Calculated properties

1. Ni3Ag3Sn2 [R-3m]: SCAN+rVV10 electronic DOS in a window of about ±0.2 eV centered on the Fermi energy 0.406 states/eV per atom
2. trigonal MnRaTeO6 [P312, trigonal], neutral Ar interstitial defect, 27-atom cell, from the pure elements: HSE06 (remark: doubtful: it includes the strain energy of another functional's geometry) formation energy E_f 2.40 eV
3. tetragonal ScSr2O3F (100) surface [P4/nmm, tetragonal], 8.0 Å film: r²SCAN+D3(BJ)-ATM electron affinity 0.98 eV
4. trigonal ZnCd2SeTe2 [P3m1, trigonal]: HSE06 theoretical largest spacing between adjacent energy levels near the Fermi level 0.990 eV, theoretical energy of the lowest unoccupied state relative to the highest occupied state 0.990 eV
5. trigonal Ga2In2N3As (11-20) surface [P3m1, trigonal], 5.3 Å film: PBEsol surface formation energy 0.93 J/m²
6. Y2Al [Pnma], (010) surface, 5.1 Å film: r²SCAN surface formation energy 1.10 J/m²
7. Ni5CuAl4 [P4/mmm]: PBEsol formation enthalpy -0.55 eV per atom
8. tetragonal InRu3Nb2 (110) surface [P4/mmm, tetragonal], 6.7 Å film: HSE06 electronic DOS in a window of about ±0.2 eV centered on the Fermi energy 0.510 states/eV per atom
9. CaSn4Se5 [Immm], neutral Se vacancy (site 1 of 3), 30-atom cell, from the pure elements: HSE06 (remark: doubtful: it includes the strain energy of another functional's geometry) formation energy E_f 2.98 eV
10. tetragonal CuCoTi6 (100) surface [I4/mmm, tetragonal], 8.4 Å film: r²SCAN electronic DOS in a window of about ±0.2 eV centered on the Fermi energy 1.192 states/eV per atom
11. orthorhombic LiNaTe (010) surface [Pnma, orthorhombic], 11.4 Å film: LDA theoretical E_gap 2.02 eV
12. tetragonal NiPd4Fe3 [I4/mmm, tetragonal]: HISS electronic DOS in a window of about ±0.4 eV centered on the Fermi energy 0.271 states/eV per atom, DOS spin polarization near EF -31.82 %, maximum spin magnetic moment on a single atom 3.603 Bohr magnetons
13. Pd2LaMgGe2, (10-10)-oriented slab, about 8 Å thick (on the ordered crystal's own axes), with Ni for the outermost Pd: HSE06 theoretical E_gap 0.00 eV
14. hexagonal WPdP2 [P6_3/mmc, hexagonal], Se substituting for P, 1 in 16: HSE06 electronic DOS in a window of about ±0.4 eV centered on the Fermi energy 0.202 states/eV per atom
15. Heusler AlCu2Ti (110) surface, 6.3 Å film: EAM (force field) surface formation energy 1.38 J/m²
16. tetragonal Co2Sr3O4Cl2 (101) surface [I4/mmm, tetragonal], 11.4 Å film: r²SCAN WF 3.89 eV